According to PBEsol, Li2F [P-3m1] (+1.6% uniaxial strain along [11-20]) (remark: doubtful) has a near-Fermi-level density of states (DOS, window half-width ≈ 0.2 eV) of 0.136 states/eV per atom. According to GFN1-xTB (tight binding), MoWSSe3 [P3m1] (-1.5% [0001] uniaxial strain) (remark: doubtful: it relaxed to a cell whose proportions differ from the given one's by over 8%) has an average volume per atom of 18.5 A^3/atom. At the WC level, HfZr [P-6m2] shows a near-Fermi-level density of states (DOS, window half-width ≈ 0.2 eV) of 0.916 states/eV per atom and an average Fermi velocity of 3.273 10⁵ m/s. According to r²SCAN+rVV10, NbMoS3Se [P3m1] has a near-Fermi-level density of states (DOS, window half-width ≈ 0.2 eV) of 0.449 states/eV per atom. According to PBE, Cu2CdHfO4 [P-3m1] has a magnetic moment of 0.02 μB per atom. According to PET-OMat-S (machine-learned potential), W3Re [P4/mmm] has a bulk modulus of 302 GPa. According to HSE06, Mg2ZrTiO6 [Fm-3m] has a calculated E_gap of 2.52 eV. At the PBEsol level, Cd2ZnSeTe2 [P3m1] shows a cell length a of 4.394 Å, a lattice parameter c of 10.80 Å, a density ρ of 5.745 g/cm3, a mean NN distance of 2.639 Å, a minimum first-shell coordination distance d_min of Zn of 2.625 Å and a longest Zn bond length in the first coordination shell of 2.663 Å.